Simulation summary

With SevenNet-l3i5 (machine-learned potential), we obtain for Ta₄Co₆RhCu [Cm, monoclinic] (under 3 GPa pressure) a volume of 13 Å³ per atom.